Calculated properties

Q: What does hybrid DFT (HSE06) give for Ag3Sn in P63/mmc (remark: doubtful: it includes the strain energy of another functional's geometry)?
A: The E − E(Pmmn) is 4.36 meV per atom.

Q: What does AM05 give for rhombohedral CsNa2As in R3m?
A: The E − E(Pmmn) is 29.55 meV per atom.

Q: What does MACE-MPA-0 (machine-learned potential) give for MgZnO2 in R-3m?
A: The E − E(Pmmn) is -0.56 meV per atom.

Q: What does LDA (VWN) give for hexagonal MoNi3 in P6_3/mmc (remark: doubtful: it includes the strain energy of another functional's geometry)?
A: The E − E(Pmmn) is 63.70 meV per atom.